Calculated properties

Hf$_2$AlB$_6$(10$\bar{1}$0) (P6/mmm), film thickness 13.9 Å
functional: optB88-vdW
remark: doubtful: it includes the strain energy of another functional's geometry
E$_{surf}$: 3.38 J/m^2